Simulation summary

Crystal, System, Method, Remark, Result
"bare CoSi2(111), ending in a Si-Co-Si trilayer", "surface Si atom (bonded to 3 Co, and to S of the adsorbate; 0.2 Å above the adsorbate-free surface's top heavy atom) beside adsorbed atomic S, coverage 0.91 per nm²", r2SCAN ΔSCF on r2SCAN+rVV10 geometries, "its lab check passed, but had no case like this; a bond of the surface opens", "Si 2p3/2 core-level binding energy (CLBE, Fermi-level reference, aligned to one measured peak) 99.26 eV; EB(Si 2p3/2) − EB(substrate Si 2p3/2) -0.13 eV; initial-state contribution to the Si 2p3/2 core-level shift relative to the substrate peak 0.10 eV; Si 2p3/2 core-level shift from the substrate line (final-state part only) -0.23 eV"
"bare NiSi(010), in the setting Pnma, whose b is the shortest axis", "surface Si atom (bonded to Si and 3 Ni, and to 2 O of the adsorbate; 0.6 Å above the adsorbate-free surface's top heavy atom) beside reacted RuO4 (split into O3Ru (on Ni and Si) and O (on Si)), coverage 0.89 per nm²", RPBE ΔSCF on r2SCAN+rVV10 geometries, "its lab check passed, but had no case like this; the thin slab distorts; the surface is metastable, as it has a lower form; other products may be lower", "Si 2p3/2 core-level binding energy (CLBE, Fermi-level reference, aligned to one measured peak) 100.78 eV; EB(Si 2p3/2) − EB(substrate Si 2p3/2) 1.10 eV"
amorphous SiO₂ surface with OH at an areal density of 4.1 nm⁻², "Si atom (in a molecule with no bond to the surface; bonded to 2 H and 2 N) of intact adsorbed SiH2(NHtBu)2, surface coverage 0.69 nm⁻²", HSE06 ΔSCF on r2SCAN+rVV10 geometries, "its lab check passed, but had no case like this; one small patch, and a learned potential made the glass; the surface is metastable, as it has a lower form", Si 2p3/2 XPS peak position on a binding-energy scale zeroed at the adsorbate-free surface's vacuum level and calibrated with one measured line 106.45 eV; EB(Si 2p3/2) − EB(substrate Si 2p3/2) -2.46 eV
"dimerized Si(100) (2×1) with a monolayer of Cl, one on each dimer atom", "surface Si atom (bonded to Cl and 2 Si, and to C of the adsorbate; 1.7 Å below the adsorbate-free surface's top heavy atom) beside reacted acetone (inserted into a surface Si-Si bond), surface coverage 0.85 nm⁻²", PBEsol ΔSCF on r2SCAN+rVV10 geometries, other products may be lower, Si 2p3/2 XPS peak position on a binding-energy scale zeroed at the adsorbate-free surface's vacuum level and calibrated with one measured line 105.85 eV; EB(Si 2p3/2) − EB(substrate Si 2p3/2) 0.85 eV
amorphous Si₃N₄ surface with 4.3 NH₂ and 4.3 NH groups per nm², -, PBEsol ΔSCF on r2SCAN+rVV10 geometries, "its lab check passed, but had no case like this; one small patch, and a learned potential made the glass; the surface is metastable, as it has a lower form", "Si 2p3/2 core ionization energy at an interior site around 5 Å deep (from the vacuum level, calibrated to one experimental peak) 105.11 eV; N 1s core ionization energy at an interior site around 5 Å deep (from the vacuum level, calibrated to one experimental peak) 401.17 eV"